crystal, case, method, remark, solution energy (taking up monoclinic HfO2 and giving off fluorite CeO2) [eV per Hf], change on doping in the vacuum-level step (face near the dopants minus far face) [eV]
"a free-standing (111) film of 6 cation layers cut from cubic (fluorite, Fm-3m) CeO2", "1×2 cell, bare, doped with 1 Hf for Ce per 102 Å² cell, dopants in the second cation layer", r2SCAN on r2SCAN+rVV10 geometries, not checked against measurements, 0.747, 0.00